Computed values

Ga2GeO5 in Cmcm; r2SCAN meta-GGA; gallium phonon band centre 235 cm^-1; germanium phonon band centre 285 cm^-1; oxygen phonon band centre 488 cm^-1
niobium diphosphide in C2/m; r2SCAN meta-GGA; arithmetic mean of the phonon frequencies 278 cm^-1; Debye temp. (from avg. phonon frequency) 533 K; largest gap in the vibrational density of states (VDOS) 25 cm^-1; zero-point energy (ZPE) 51.7 meV per atom; constant-volume specific heat capacity at 298 K 0.413 J/g·K
Sc4Cu3Ba3O12 in I4/mcm; r2SCAN meta-GGA; barium phonon band centre 92 cm^-1; copper phonon band centre 213 cm^-1; scandium phonon band centre 293 cm^-1; oxygen phonon band centre 383 cm^-1
Ca2Zn(BO3)2 in C2/m; r2SCAN meta-GGA; calcium phonon band centre 198 cm^-1; zinc phonon band centre 174 cm^-1; boron phonon band centre 904 cm^-1; oxygen phonon band centre 469 cm^-1
Co(C2H8N2)(C2O4) in P-1; r²SCAN+rVV10; nitrogen phonon band centre 641 cm^-1; hydrogen phonon band centre 1756 cm^-1; cobalt phonon band centre 204 cm^-1; carbon phonon band centre 893 cm^-1; oxygen phonon band centre 504 cm^-1
cesium diuranate in C2/m; r2SCAN meta-GGA; cesium phonon band centre 61 cm^-1; uranium phonon band centre 156 cm^-1; oxygen phonon band centre 362 cm^-1
Ga2TiO5 in C2/c; r2SCAN meta-GGA; gallium phonon band centre 221 cm^-1; titanium phonon band centre 292 cm^-1; oxygen phonon band centre 460 cm^-1
V4SiTe4S4 in F-43m; r2SCAN meta-GGA; vanadium phonon band centre 218 cm^-1; silicon phonon band centre 328 cm^-1; tellurium phonon band centre 114 cm^-1; sulfur phonon band centre 256 cm^-1
FeLa3SiS7 in P6_3; r2SCAN meta-GGA; lanthanum phonon band centre 106 cm^-1; iron phonon band centre 95 cm^-1; silicon phonon band centre 393 cm^-1; sulfur phonon band centre 232 cm^-1
scheelite LuNbO4 in I41/a; r2SCAN meta-GGA; lutetium phonon band centre 128 cm^-1; niobium phonon band centre 261 cm^-1; oxygen phonon band centre 445 cm^-1
GdP5 in P21/m; r2SCAN meta-GGA; gadolinium phonon band centre 105 cm^-1; phosphorus phonon band centre 300 cm^-1
Ga4SnSb2Se in I-42m; r²SCAN+rVV10; gallium phonon band centre 158 cm^-1; tin phonon band centre 129 cm^-1; antimony phonon band centre 130 cm^-1; selenium phonon band centre 142 cm^-1